First-principles data

Within PET-OMAD-S (machine-learned potential), Hf3Ru2Pd (space group P4/mmm) is found to have an elastic constant C44 of 67.56 GPa, a Poisson's ratio (Hill average) of 0.333, a longitudinal speed of sound in a polycrystal of 4.387 km/s, a transverse speed of sound in a polycrystal of 2.196 km/s and an elastic Debye temperature of 285.4 K. Within hybrid DFT (HSE06), CdSnO$_3$ (space group R3c) is found to have an elastic constant C44 of 80.74 GPa, a Poisson's ratio (Hill average) of 0.301, a longitudinal speed of sound in a polycrystal of 6.178 km/s, a transverse speed of sound in a polycrystal of 3.296 km/s and an elastic Debye temperature of 474.4 K. When CdSnO3 (perovskite structure, Pnma) is measured, the longitudinal speed of sound is 6.33 km/s (polycrystal) and the transverse speed of sound is 3.38 km/s (polycrystal). Within MACE-MPA-0 (machine-learned potential), Rh$_2$In$_2$Sn (space group P4/mbm) is found to have an elastic constant C44 of 47.04 GPa, a Poisson's ratio (Hill average) of 0.432, a longitudinal speed of sound in a polycrystal of 3.636 km/s, a transverse speed of sound in a polycrystal of 1.260 km/s and an elastic Debye temperature of 159.1 K. Within SevenNet-0 (machine-learned potential), Nb2W5 (space group R-3m) is found to have an elastic constant C44 of 39.11 GPa, a Poisson's ratio (Hill average) of 0.420, a longitudinal speed of sound in a polycrystal of 4.660 km/s, a transverse speed of sound in a polycrystal of 1.727 km/s and an elastic Debye temperature of 228.2 K. CoCuAl$_3$ (space group R3m) was studied in SevenNet-l3i5 (machine-learned potential), where its elastic constant C44 equals 36.89 GPa, its Poisson's ratio (Hill average) equals 0.351, its longitudinal speed of sound in a polycrystal equals 5.547 km/s, its transverse speed of sound in a polycrystal equals 2.658 km/s and its elastic Debye temperature equals 369.2 K. Pt$_8$Sn (space group I4/mmm) was studied in SevenNet-l3i5 (machine-learned potential), where its elastic constant C44 equals 59.26 GPa, its Poisson's ratio (Hill average) equals 0.407, its longitudinal speed of sound in a polycrystal equals 3.826 km/s, its transverse speed of sound in a polycrystal equals 1.513 km/s and its elastic Debye temperature equals 201.5 K. Within PET-OMAD-S (machine-learned potential), TiHfNbC$_3$ (space group I4mm) is found to have an elastic constant C44 of 136.8 GPa, a Poisson's ratio (Hill average) of 0.228, a longitudinal speed of sound in a polycrystal of 7.329 km/s, a transverse speed of sound in a polycrystal of 4.350 km/s and an elastic Debye temperature of 643.1 K. Within PET-OMat-S (machine-learned potential), MgLaAg$_2$ (space group P6$_3$/mmc) is found to have an elastic constant C44 of 16.69 GPa, a Poisson's ratio (Hill average) of 0.356, a longitudinal speed of sound in a polycrystal of 3.469 km/s, a transverse speed of sound in a polycrystal of 1.639 km/s and an elastic Debye temperature of 189.3 K.